silicon adatom on the mixed hafnium–silicon termination of FeB-type HfSi(110), ideal truncation of the bulk crystal / PBEsol + transition-state theory with r²SCAN vibrations (remark: the same calculation in r2SCAN missed its lab check on pure metals' adatoms; another, rearranged cut of this plane is lower; this ideal face wouldn't be stable in equilibrium) / log₁₀(D∥ / cm² s⁻¹) of the defect at 300 °C, parallel to [001] -15.8
Mo5Si3 [I4/mcm], interstitial Si / RPBE + transition-state theory with r²SCAN vibrations (remark: the same calculation in r2SCAN missed its lab check on diffusion in compounds) / log10 D_defect (cm²/s) at 300 °C, in-plane (⊥ c) -11.5
AlCu [C2/m], Al_Cu-V_Cu pair, unit cell angle β = 125° / RPBE + transition-state theory with r²SCAN vibrations (remark: the same calculation in r2SCAN missed its lab check on diffusion in compounds; a lower path may exist) / base-10 logarithm of the b-axis defect diffusivity in cm²/s at 300 °C -12.8
the Rh adatom on Si-terminated MnP-type RhSi(001), ideal cut, lowest-energy termination / RPBE + transition-state theory with r²SCAN vibrations (remark: the same calculation in r2SCAN missed its lab check on pure metals' adatoms; its lowest form is Si vacancy plus Si adatom plus Rh adatom; may depend on the cell's size; may not be converged with the cell's size; this ideal face wouldn't be stable in equilibrium) / log₁₀(D∥ / cm² s⁻¹) of the defect at 300 °C, parallel to [010] -7.9 / lg(δD) for surface mass transport parallel to [010], δD in cm³/s, T = 100 °C, stoichiometric crystal -22.2 / lg(δD) for surface mass transport parallel to [010], δD in cm³/s, T = 300 °C, stoichiometric crystal -18.6 / lg(δD) for surface mass transport parallel to [010], δD in cm³/s, T = 400 °C, stoichiometric crystal -17.6
PdSi [Pnma], Si_Pd-V_Pd pair / PBEsol + transition-state theory with r²SCAN vibrations (remark: the same calculation in r2SCAN missed its lab check on diffusion in compounds; a lower path may exist) / log10 of the defect diffusion coefficient along the c axis in cm²/s at 300 °C -20.8
Al3Ni5 [Cmmm], Al_Ni-V_Ni pair, with b the longer of the a and b axes / r²SCAN + transition-state theory with r²SCAN vibrations (remark: this method missed its lab check on diffusion in compounds) / log10 of the defect diffusion coefficient along the c axis in cm²/s at 300 °C -19.3
W5Si3 [I4/mcm], Si_W-V_W pair / PBEsol + transition-state theory with r²SCAN vibrations (remark: the same calculation in r2SCAN missed its lab check on diffusion in compounds; a lower path may exist; an unusually large prefactor, for which the harmonic approximation is untested) / log10 of the defect diffusion coefficient along the c axis in cm²/s at 300 °C -26.4
ZrSi2 [Cmcm], native Zr interstitial (Zr_i) / RPBE + transition-state theory with r²SCAN vibrations (remark: the same calculation in r2SCAN missed its lab check on diffusion in compounds; a lower path may exist) / base-10 logarithm of the b-axis defect diffusivity in cm²/s at 300 °C -34.6
the Ru adatom on Al-terminated CsCl-type RuAl(111), ideal cut, lowest-energy termination / r²SCAN + transition-state theory with r²SCAN vibrations (remark: this method missed its lab check on pure metals' adatoms; uses lower magnetic states in which it wasn't relaxed; this ideal face wouldn't be stable in equilibrium) / log10 of the defect diffusivity in cm²/s at 300 °C -12.4 / log10 surface mass diffusivity δD [cm³/s], stoichiometric crystal, 100 °C -31.0 / log10 surface mass diffusivity δD [cm³/s], stoichiometric crystal, 300 °C -24.2 / log10 surface mass diffusivity δD [cm³/s], stoichiometric crystal, 400 °C -22.3
Al3Zr4 [P6/mmm], Zr vacancy (V_Zr) / PBEsol + transition-state theory with r²SCAN vibrations (remark: the same calculation in r2SCAN missed its lab check on diffusion in compounds) / log10 of the defect diffusion coefficient along the c axis in cm²/s at 300 °C -5.0
OsSi [Pm-3m], native Os interstitial (Os_i) / PBEsol + transition-state theory with r²SCAN vibrations (remark: the same calculation in r2SCAN missed its lab check on diffusion in compounds; a lower path may exist) / log10 of the defect diffusion coefficient in cm²/s at 300 °C -8.2
the Pd adatom on Pd/Si-terminated Fe2P-type Pd2Si(10-10), ideal cut, lowest-energy termination / PBEsol + transition-state theory with r²SCAN vibrations (remark: the same calculation in r2SCAN missed its lab check on pure metals' adatoms; the vibrations may not be converged with the k-points; the crystal distorts easily, so it may depend on the cell; may be far off, as the crystal is nearly unstable) / log₁₀(D∥ / cm² s⁻¹) of the defect at 300 °C, parallel to [001] -10.1 / lg(δD) for surface mass transport parallel to [001], δD in cm³/s, T = 100 °C, stoichiometric crystal -25.7 / lg(δD) for surface mass transport parallel to [001], δD in cm³/s, T = 300 °C, stoichiometric crystal -20.8 / lg(δD) for surface mass transport parallel to [001], δD in cm³/s, T = 400 °C, stoichiometric crystal -19.5